Mg6TiO8 [Fm-3m] / r²SCAN / rms displacement of O along one axis at 0 K: 5.1 pm / rms displacement of O along one axis at 300 K: 6.4 pm / rms displacement of Mg along one axis at 0 K: 4.9 pm / rms displacement of Mg along one axis at 300 K: 6.8 pm / rms displacement of Ti along one axis at 0 K: 3.7 pm / rms displacement of Ti along one axis at 300 K: 5.6 pm
orthorhombic GaY3O6 [Cmc2_1] / r²SCAN / rms displacement of O along one axis at 0 K: 5.4 pm / rms displacement of O along one axis at 300 K: 7.6 pm / rms displacement of Ga along one axis at 0 K: 3.6 pm / rms displacement of Ga along one axis at 300 K: 6.6 pm / rms displacement of Y along one axis at 0 K: 3.4 pm / rms displacement of Y along one axis at 300 K: 6.4 pm